At the PET-MAD-S 1.6 (machine-learned potential) level, Sn5GeSi4 (R3m) (-2% biaxial strain in the (11-20) plane) shows a volume of 27 Å³ per atom.
At the PBEsol level, Ga$_3$PSb$_2$ (Imm2) shows a shear modulus (Hill average) of 36.66 GPa and a Young's modulus (Hill average) of 91.36 GPa.
According to PBEsol, aluminum antimonide (P6$_3$/mmc) has a density of states within about 0.2 eV of the Fermi level of 0.370 states/eV per atom, a mean Fermi velocity of 8.192 10⁵ m/s and an energy relative to the wurtzite structure of 126.4 meV/atom.
According to PBEsol, TaN (P-62m) (+3% biaxial strain in the (0001) plane) has an energy relative to the unstrained cell of 41.22 meV/atom and a mean in-plane stress, positive in tension of 19.05 GPa.
According to LDA, NiZnPBr (R3m) has a volume of 16 Å³ per atom.
At the PBE level, Co$_2$NiRh (Pmm2) shows a magnetic moment of 1.2 μB per atom.
According to PBEsol, GeSi3O8 (Immm) (+1.5% biaxial strain in the (001) plane, other dimensions held) has a mean distance to the nearest neighbour of 1.799 Å, a shortest distance from Ge to its first shell of neighbours of 1.883 Å and a longest distance from Ge to its first shell of neighbours of 1.887 Å.
According to optB88-vdW, CS$_2$Zr$_2$ (I4/mmm) (remark: doubtful: it includes the strain energy of another functional's geometry) has a formation energy of -1.0 eV per atom.